| compound | space group | case | theory | mean Fermi velocity [×10⁵ m/s] |
|---|---|---|---|---|
| lithium lanthanum silicide Li2La2Si3 | Cmcm | at the r2SCAN equilibrium geometry, lattice constants ordered a < c < b | r²SCAN + spin-orbit coupling | 4.15 |
| dihafnium sulfide (Hf2S) | P6_3/mmc | relaxed using the r2SCAN functional | HSE06 hybrid DFT | 5.51 |
| B1 yttrium monosulphide | - | relaxed using the r2SCAN functional | LAK | 9.66 |
| Ba7Al4Ge9 | Fmm2 | r2SCAN structure, axes c < a < b | r²SCAN + spin-orbit coupling | 3.08 |